compound & space group & case & theory & result \\
\hline
CdZn$_{2}$MnN$_{16}$H$_{32}$Cl$_{8}$ & P2/m & - & r²SCAN+rVV10 & shear modulus 15 GPa; modulus of elasticity 39 GPa \\
Mn$_{2}$FeRu$_{5}$ & Amm2 & (100) slab, slab: large & DFT (r2SCAN) & r²SCAN adsorption energy of N -1.30 eV; r²SCAN adsorption energy of O -0.83 eV; r2SCAN adsorption energy of N relative to that of O -0.47 eV \\
Ca$_{3}$AlAs$_{3}$ & Pnma & (100) slab & learned potential, on a structure that it relaxed and DFT didn't & machine-learning force field (MLFF) adsorption energy ΔE$_{ads}$ of Cl at a geometry relaxed only with the MLFF -1.88 eV; adsorption energy of CO predicted by a machine-learned interatomic potential on its own optimized structure, with no DFT optimization -0.35 eV; Cl adsorption energy minus CO adsorption energy from a machine-learned potential (geometry optimised with that potential, not DFT) -1.53 eV \\
Ag$_{3}$TaTe$_{4}$ & P$\bar{4}$3m & - & r²SCAN+rVV10 & atomic volume 32.1 A^3/atom \\
KAgIn$_{2}$S$_{4}$ & I$\bar{4}$2m & - & DFT (PBEsol) & enthalpy of formation -0.60 eV atom⁻¹ \\
trirutile Cr$_{2}$WO$_{6}$ & - & (110) slab & DFT (r2SCAN) & surface energy per unit area 1.26 J m-2 \\
2H-strontium nickelate & - & - & DFT (r2SCAN) & enthalpy of formation -1.94 eV atom⁻¹ \\
CrMnPt$_{2}$ & P4/mmm & - & DFT (r2SCAN) & shear modulus 112 GPa; modulus of elasticity 280 GPa \\
ScTiTaOs$_{4}$Al & P4/mmm & - & DFT (PBEsol) & theoretical density 14.82 g/cm3; decomposition energy (negative if stable) 31 meV atom⁻¹; density of states at the Fermi level 0.45 per eV per atom \\
LuInSe$_{2}$ & R$\bar{3}$m & - & the study of doping limits (r²SCAN+rVV10, against HSE06's band edges) & p-type pinning energy relative to the VBM -0.69 eV; n-type Fermi-level pinning position below the conduction band edge 0.95 eV \\
full-Heusler Ru$_{2}$VGe & - & - & DFT (r2SCAN) & theoretical density 10.10 g/cm3; decomposition energy (negative if stable) -76 meV atom⁻¹; E$_{coh}$ per atom 5.71 eV atom⁻¹; density of states at the Fermi level 0.65 per eV per atom \\
K$_{4}$Ba$_{4}$Pt$_{15}$ & R3m & - & DFT (r2SCAN) & enthalpy of formation -0.61 eV atom⁻¹ \\
CaNiGe & P4/nmm & - & DFT (r2SCAN) & shear modulus 38 GPa; modulus of elasticity 95 GPa \\
TiV$_{2}$O$_{4}$ & Fd$\bar{3}$m & - & DFT (r2SCAN) & site magnetic moment (max.) 2.01 Bohr magnetons; J$_{s}$ 0.00 T; E(lowest non-FM order) − E(FM) -265.9 meV per magnetic atom \\
Ba$_{2}$(PO$_{4}$)I & Pbca & - & hybrid DFT (HSE06) & calculated direct gap E$_{g}$^dir 5.52 eV \\
KTiW$_{3}$Si$_{8}$N$_{16}$ & P$\bar{6}$m2 & - & DFT (r2SCAN) & theoretical density 5.14 g/cm3; decomposition energy (negative if stable) 15 meV atom⁻¹; E$_{coh}$ per atom 6.10 eV atom⁻¹; density of states at the Fermi level 0.14 per eV per atom \\